DFT results

According to r2SCAN+rVV10, CuLaSrSe3(001) (Cmcm, #63) (terminated by half a plane of SrCuSe, with Se beneath) has a surface energy per unit area of 0.74 J m⁻².
At the r2SCAN meta-GGA level, In_{Hf} in hafnium oxide (Pca2_1, #29) shows an E(0/-) - E_VBM of 0.03 eV.
According to r2SCAN meta-GGA, CsCl-type GaRu(111) (terminated by half a plane of Ru, with Ga beneath) has a surface energy per unit area of 2.23 J m⁻².
According to r2SCAN meta-GGA, V_{N}^{0} in strontium nitrate (Pa-3, #205) (N-rich chemical potentials) has an energy of formation with atoms fixed at their unrelaxed positions of 7.42 eV and a total magnetic moment change ΔM of 1 μ_B.
According to r2SCAN meta-GGA, the (100) surface of Y2AlGe3 (Pnma) (ending in half a plane of Y over half a plane of Ge, half a plane of Y and Ge) has a scalar surface stress ½ Tr f (positive if tensile) of 0.1 N/m.
According to r2SCAN meta-GGA, thiospinel zinc thiochromite(110) (terminated by half a plane of S, with half a plane of Cr, half a plane of S and ZnCrS2 beneath, from the bulk band edges) has a conduction band minimum below the vacuum level of 5.35 eV.
At the r2SCAN meta-GGA level, K3HoP2O8(10-1) (P2_1/m, #11) (terminated by 3 O, with K beneath, from the bulk band edges) (remark: 4f levels left out) shows an IP of 5.65 eV.
According to r2SCAN with HSE06 band edges, Li_{Sr} in α-strontium cyanamide (remark: further charges may be stable) has a spectral width of the emission at T = 300 K (e⁻ capture, initial q = 0) of 0.58 eV.
According to r2SCAN+rVV10 with HSE06 band edges, V_{S} in AlCdSbS (R3m, #160) has an E(0/-) - E_VBM of 1.01 eV and an E_CBM - E(0/-) of 0.03 eV.
At the r2SCAN meta-GGA level, U2O2Te(101) (I4/mmm, #139) (terminated by half a plane of Te, with O beneath) shows an atom-projected moment m of the U atoms closest to the surface of 2.21 μ_B.
According to r2SCAN meta-GGA, AlGa3(010) (Cmmm, #65) (terminated by half a plane of GaAl, with 2 Ga beneath) has a vertical relaxation of surface gallium (negative towards the centre of the slab) of -0.03 Å and a vertical relaxation of surface aluminum (negative towards the centre of the slab) of -0.51 Å.
According to r2SCAN with HSE06 band edges, K on Si's site in 3C-SiC (F-43m) (in the growth that favours it most) has a defect formation energy at the valence band maximum (q = +2) of 8.54 eV, a defect formation energy at the valence band maximum (q = +1) of 8.00 eV, a defect formation energy at the valence band maximum (q = 0) of 9.53 eV, a defect formation energy at the valence band maximum (q = -1) of 11.62 eV and a defect formation energy at the valence band maximum (q = -2) of 14.23 eV.
According to r2SCAN meta-GGA, PdLaSiN(001) (P4/nmm, #129) (N-terminated, with La beneath) has a work function of 2.11 eV.
According to r2SCAN with HSE06 band edges, V_{O} in Pt3Mg2O8 (C2/m, #12) (Wyckoff 4i, at 0.1 0 0.36 in direct coordinates) (remark: further charges may be stable) has an emission FWHM at 300 K for hole capture in charge state -1 of 0.40 eV.
At the r2SCAN+rVV10 with HSE06 band edges level, V_{C} in ruthenium tetracarbonyl (Ibam, #72) (Wyckoff 8j, (x, y, z) = (0.26, 0.94, 0), defect E_f minimized over growth conditions) shows a formation energy with the Fermi level at midgap of 0.98 eV.
At the r2SCAN with HSE06 band edges level, V_{Bi} in Bi2SrO6 (P-31m, #162) shows a number of unpaired electrons in the +3 charge state of 2, a number of unpaired electrons in the +2 charge state of 1, a number of unpaired electrons in the +1 charge state of 0.00 and a number of unpaired electrons in the 0 charge state of 1.
According to r2SCAN meta-GGA, Ni5EuAs3(021) (Cmcm, #63) (terminated by half a plane of Ni, with Eu beneath) has a work function of 3.80 eV.
According to r2SCAN+rVV10, PdBa2As2(100) (C2/m, #12) (Ba-terminated, with As beneath) has a work function of 1.59 eV.
According to r2SCAN meta-GGA, AgCaPO4(010) (Cmcm, #63) (terminated by half a plane of O, with Ag beneath, from the bulk band edges) has an IP of 6.54 eV.
According to r2SCAN with HSE06 band edges, Al_{Si} in tribarium silicate (I4/mcm, #140) (remark: further charges may be stable) has an E(0/-) - E_VBM of 0.73 eV and an E_CBM - E(0/-) of 4.28 eV.
At the r2SCAN meta-GGA level, a vacancy of Si next to interstitial Li in diamond cubic Si (Fd-3m) (remark: the atom fills the vacancy; the host may rearrange around v_Si(-2)) shows a pairing energy (positive if bound) for (V_{Si}–Li_{i})^{-} from V_{Si}^{2-} + Li_{i}^{+} of 1.36 eV.
According to r2SCAN meta-GGA, Pd3CaBa2O6(010) (Fmmm, #69) (terminated by half a plane of Ba, with Ba beneath, from the bulk band edges) has a conduction band minimum below the vacuum level of 0.17 eV.
According to r2SCAN with HSE06 band edges, Pr on Cu's site in delafossite CuGaO2 (R-3m) (in the growth that favours it most) (remark: further charges may be stable) has a formation energy with the Fermi level at midgap of 4.10 eV.
According to r2SCAN with HSE06 band edges, Sn_{Ge} in Ge5Si11 (Cm, #8) (2a site (0.87, 0, 0.06), most favorable growth conditions for the defect) has a defect formation energy at the valence band maximum (q = 0) of 0.51 eV.
According to r2SCAN with HSE06 band edges, O_{i} in alpha-AgI3O8 (in equilibrium with the competing phases the host would decompose into) has a formation energy with the Fermi level at midgap of 0.20 eV.
At the r2SCAN meta-GGA level, a dilute Si solute in AlZr3C2 MAX phase (P6_3/mmc, #194) (remark: it replaces Al; with a chemical potential of -0.73 eV for the replaced atom) shows a heat of solution ΔH_sol from the pure element of -1.10 eV.
At the r2SCAN meta-GGA level, V_{S}^{0} in Zn2CdS3 (Cc, #9) (4a position, fractional coordinates 0.14, 0.09, 0.39, sulfur-rich environment) shows an energy of formation with atoms fixed at their unrelaxed positions of 4.09 eV and a total magnetic moment change ΔM of 0.0 μ_B.
According to HSE06 hybrid DFT, H_{i} in V3IrO9 (C2/c, #15) has an E(+/0) - E_VBM of 0.56 eV and an E_CBM - E(+/0) of 1.11 eV.
According to r2SCAN with HSE06 band edges, V_{N} in Zn4P6ON12 (I-43m, #217) (in equilibrium with the competing phases the host would decompose into) (remark: further charges may be stable) has a formation energy with the Fermi level at midgap of 2.32 eV.
At the HSE06 hybrid DFT level, Pt_{Zn} in PtZnSr3O6 (R-3c, #167) shows an E(2+/0) - E_VBM of 0.55 eV, an E_CBM - E(2+/0) of 3.84 eV, an E(0/-) - E_VBM of 3.30 eV, an E_CBM - E(0/-) of 1.10 eV, an E(-/2-) - E_VBM of 3.82 eV and an E_CBM - E(-/2-) of 0.57 eV.
At the r2SCAN meta-GGA level, Co2HfSi2(001) (I4/mmm, #139) (terminated by half a plane of Hf, with Si beneath) shows a work function of 3.70 eV.
At the r2SCAN with HSE06 band edges level, Cl_{O} in alpha-tellurium dioxide (P4_12_12, #92) (growth conditions giving the lowest defect formation energy) shows a formation energy with the Fermi level at midgap of 1.44 eV.